Computed values

Within transition-state theory on rev-vdW-DF2//r²SCAN+rVV10, the reaction [C6H17N2Si]* + RuCp2 → C5H5* + [C6H17N2Si]Ru(C5H5)* (RuCp2 = bis(cyclopentadienyl)ruthenium) at a full inhibitor layer of bis(dimethylamino)dimethylsilane (bound by SiMe2(NMe2)2 → SiC6H17N2* + ½ H2; 1.9 per nm²) on clean Ru(0001) surface (supercell area 1.57 nm², p_gas = 10 Pa) (remark: not checked against measurements; an unconfirmed saddle; the product can fall back, so it assumes a further step that takes 1 s; with estimated vibrations) is found to have a log10 of the net rate per site in s⁻¹, ignoring competing reactions (150 °C) of -21.5, a log10 of the net rate per site in s⁻¹, ignoring competing reactions (250 °C) of -20.0 and a log10 of the net rate per site in s⁻¹, ignoring competing reactions (350 °C) of -18.9.